formula & space group & functional & remark & result \\
\hline
triclinic CuO$_{8}$P$_{2}$V & No. 2 & r2SCAN+U+rVV10 & - & max. atomic moment 0.81 μ_B; magnetic polarization J 0.00 T; energy gain of the FM state over the most stable alternative spin configuration -19 meV per magnetic atom \\
triclinic barium ruthenium molybdenum oxide Ba$_{24}$RuMo$_{7}$O$_{48}$ & No. 2 & DFT-r2SCAN & the magnetic order is undecided & max. atomic moment 1.00 μ_B; magnetic polarization J 0.02 T; energy gain of the FM state over the most stable alternative spin configuration 0.0 meV per magnetic atom \\
rhombohedral gadolinium tungsten oxide Gd$_{6}$WO$_{12}$ & No. 148 & r2SCAN+rVV10 & - & max. atomic moment 6.83 μ_B; magnetic polarization J 0.00 T; energy gain of the FM state over the most stable alternative spin configuration -5 meV per magnetic atom \\
tetragonal intermetallic Fe$_{31}$IrPd$_{32}$ & No. 139 & DFT-r2SCAN & - & max. atomic moment 3.30 μ_B; magnetic polarization J 1.46 T; magnitude of the spin polarization at the Fermi level 55 %; energy gain of the FM state over the most stable alternative spin configuration 17 meV per magnetic atom \\
monoclinic niobium tungsten oxide NbWO$_{5}$ & No. 15 & r2SCAN+U & - & max. atomic moment 0.42 μ_B; magnetic polarization J 0.00 T; energy gain of the FM state over the most stable alternative spin configuration -1 meV per magnetic atom \\
orthorhombic praseodymium copper silicide Pr$_{3}$CuSi$_{2}$ & No. 62 & DFT-r2SCAN & 4f moments left out & max. atomic moment 0.21 μ_B; magnetic polarization J 0.14 T; magnitude of the spin polarization at the Fermi level 45 %; energy gain of the FM state over the most stable alternative spin configuration 11 meV per magnetic atom \\
monoclinic yttrium iridium oxide Y$_{5}$Ir$_{2}$O$_{12}$ & No. 12 & DFT-r2SCAN & - & max. atomic moment 0.63 μ_B; magnetic polarization J 0.00 T; energy gain of the FM state over the most stable alternative spin configuration -4 meV per magnetic atom \\
monoclinic strontium zinc oxide Sr$_{6}$Zn$_{2}$O & No. 14 & r2SCAN+rVV10 & - & max. atomic moment 0.23 μ_B; magnetic polarization J 0.00 T; magnitude of the spin polarization at the Fermi level 0.00 %; energy gain of the FM state over the most stable alternative spin configuration -38 meV per magnetic atom \\